Q: What does r2SCAN+rVV10 give for CsK2BiCl6 [#15]?
A: The Bi–Cl nearest-neighbor distance is 2.68 Å, the K–Cl nearest-neighbor distance is 3.05 Å and the Cs–Cl nearest-neighbor distance is 3.49 Å.

Task: estimate the r2SCAN result for Sc2Hf3TaN6 [#12].
Answer: ρλ along the worst axis 16.5 ×10⁻¹⁶ Ω m²

Q: What does r2SCAN give for Y4Rh2InGe4 [#12]?
A: The unscreened intraband plasma energy is 2.43 eV, the minimum unscreened plasma energy over polarizations is 1.99 eV, the lowest bulk plasmon energy is 15.06 eV, the opaque-surface solar absorptance α_sol is 49 %, the visible light transmittance of a 10 nm film is 24 % and the hyperbolic bandwidth is 0.00 eV.

Task: estimate the r2SCAN result for Mg2Pd2InGa [#26].
Answer: CIELAB lightness L* 82, color coordinate a* 2, CIE 1976 b* coordinate 3 and CIELAB chroma 3

Task: estimate the r2SCAN result for Y5In2Si [#55].
Answer: G-modulus 25.8 GPa, modulus of elasticity 66.0 GPa, Poisson ratio 0.28, density ρ 5.30 g cm⁻³, modulus of hydrostatic compression 40.3 GPa and universal anisotropy 6.5

Q: What does r2SCAN+rVV10 give for KBr4 [#2]?
A: The 3p-projected electron count per K site in the occupied bands is 6.0, the DOS-weighted average of E − E_VBM over occupied K 3p states is -12.42 eV, the 4p-projected electron count per Br site in the occupied bands is 5.2 and the DOS-weighted average of E − E_VBM over occupied Br 4p states is -1.83 eV.

Q: What does r2SCAN give for GdBiO4 [#14]?
A: The 6p-projected electron count per Bi site in the occupied bands is 1.1, the DOS-weighted average of E − E_VBM over occupied Bi 6p states is -3.81 eV, the 2p-projected electron count per O site in the occupied bands is 4.9 and the DOS-weighted average of E − E_VBM over occupied O 2p states is -1.74 eV.

Task: estimate the r2SCAN+rVV10 result for C2H6MgO6 [Pbca].
Answer: G-modulus 21.6 GPa, modulus of elasticity 55.6 GPa, Poisson ratio 0.29, density ρ 1.92 g cm⁻³, modulus of hydrostatic compression 36.9 GPa and universal anisotropy 2.1

Q: What does r2SCAN give for LaCu4Al [#65]?
A: The reflectance at 450 nm is 46 %, the reflectance at 550 nm is 54 %, the reflectance at 633 nm is 69 % and the reflectance at 650 nm is 71 %.

Task: estimate the r2SCAN result for Ta4W3Cr [#123].
Answer: plasma frequency ωp 6.61 eV, rms electron group velocity at EF 6.08 ×10⁵ m/s, ρ·λ 7.57 ×10⁻¹⁶ Ω m², plasma frequency along the direction where it is lowest 5.60 eV, maximum plasma energy ħω_p 7.06 eV and resistivity–mean free path product along the best axis 6.52 ×10⁻¹⁶ Ω m²

Task: estimate the r2SCAN result for Y5Si3H [#193].
Answer: Y 4d projected DOS at the Fermi level (states/eV per Y atom) 0.75, Si 3p projected DOS at the Fermi level (states/eV per Si atom) 0.068 and H 1s projected DOS at the Fermi level (states/eV per H atom) 0.005

Q: What does r2SCAN give for V2CoGa [#123]?
A: The imaginary part of the dielectric constant due to interband transitions at 3 eV is 16 and the imaginary part of the dielectric constant due to interband transitions at 5 eV is 9.3.

Q: What does r2SCAN+rVV10 shifted to the HSE06 gap give for C2H5CuINS [#159]?
A: The calculated optical absorption onset relative to Eg is 0.50 eV, the direct absorption edge (α = 10 μm⁻¹) is 3.58 eV, the direct absorption coefficient at 589 nm is 0.00 per μm and the ideal solar cell efficiency for a 0.5 μm thick absorber with direct absorption only is 4.0 %.

Q: What does r2SCAN+rVV10 shifted to the HSE06 gap give for TlCuScCl6 [#5]?
A: The principal refractive index at 589 nm (42° from a) is 1.91, the refractive index along the b axis at 589 nm is 2.07 and the refractive index n for 589 nm light polarised at 48° to the c axis is 2.22.

Q: What does r2SCAN give for NbV2S [Cmcm] (remark: metallic, and in good metals electrons carry most of the heat)?
A: The Pugh's ratio B/G is 2.15, the longitudinal sound velocity is 7.09 km s⁻¹, the speed of sound (transverse waves) is 3.80 km s⁻¹, the vm is 4.24 km s⁻¹, the θ_Debye is 529 K and the amorphous limit of the lattice thermal conductivity is 1.4 W m-1 K-1.

Q: What does r2SCAN give for Li4Cu3CrO8 [#166]?
A: The net magnetization is 0.00 μ_B/atom.